First-principles data

* PO₂ in Im-3: LDA (remark: without LO-TO splitting) maximum zone-center phonon frequency (no LO-TO splitting) 1427 1/cm
* MgZn4S5 in I-4: GGA-PBEsol cell volume per atom 20 Å³/atom
* BeAl₂SiAs₄ in I-42m: r²SCAN total (electronic + ionic) dielectric constant 11
* K2NiF4-type Ca₂SiO₄, +0.8% [110] uniaxial strain: HSE computed smallest direct gap 6.962 eV